Task: estimate the vdW-DF3-opt2 result for Pb substituting for Mo (site 4 of 4) in W5Mo7 in P2/m (1 in 14).
Answer: density of states within about 0.4 eV of the Fermi level 0.590 states/eV per atom